First-principles data

TaW2Mo intermetallic in Pm, No. 6 by HSE12s => density of states N(E) averaged over approximately EF ± 0.2 eV 0.311 states/eV per atom, average electron speed at the Fermi level 7.727 10⁵ m/s
NbMoS3Se in P3m1, No. 156, +1.5% uniaxial strain along [11-20] by r²SCAN+rVV10 => density of states N(E) averaged over approximately EF ± 0.2 eV 0.486 states/eV per atom, strain energy Es 2.234 meV/atom, σ (uniaxial, tension positive) 2.425 GPa
MoGeC2 in P3m1, No. 156, on the lattice of MoSiC2 by r2SCAN => density of states N(E) averaged over approximately EF ± 0.2 eV 0.387 states/eV per atom
Y4AgGa intermetallic in P4/mmm, No. 123 by LDA => density of states N(E) averaged over approximately EF ± 0.2 eV 1.243 states/eV per atom
Sc3NiCu2 in Cmmm, +3% biaxial strain in the (001) plane, other dimensions held by HSE06 => density of states N(E) averaged over approximately EF ± 0.2 eV 0.511 states/eV per atom, strain energy Es 19.91 meV/atom, avg. in-plane stress (+ = tension) 5.941 GPa
HfNbGe2 (hafnium niobium germanide) in R-3m, No. 166 by optB88-vdW => density of states N(E) averaged over approximately EF ± 0.2 eV 0.596 states/eV per atom, average electron speed at the Fermi level 3.846 10⁵ m/s
XA-type Fe2CoSi, +0.75% biaxial strain in the (001) plane by HSE06 (remark: doubtful: the run may have ended in a false, metastable or unconverged electronic or spin state) => density of states N(E) averaged over approximately EF ± 0.2 eV 0.491 states/eV per atom, spin polarisation in the vicinity of the Fermi level -49.14 %, largest local magnetic moment (spin contribution) 3.042 Bohr magnetons, strain energy Es -9.443 meV/atom, avg. in-plane stress (+ = tension) -0.511 GPa
B1 InP by LDA => density of states N(E) averaged over approximately EF ± 0.2 eV 0.515 states/eV per atom, average electron speed at the Fermi level 7.847 10⁵ m/s
Mo2TaVC4 (molybdenum tantalum vanadium carbide) in R-3m, No. 166 by HSE06 => density of states N(E) averaged over approximately EF ± 0.2 eV 0.394 states/eV per atom
Ti5Ir in P4/mmm by r2SCAN => density of states N(E) averaged over approximately EF ± 0.2 eV 1.131 states/eV per atom
TaV2SiC4 in P3m1, at 4.5 GPa by LDA => density of states N(E) averaged over approximately EF ± 0.2 eV 0.493 states/eV per atom
TiV5W2 intermetallic in I4/mmm, No. 139 by r²SCAN+SOC => density of states N(E) averaged over approximately EF ± 0.2 eV 1.429 states/eV per atom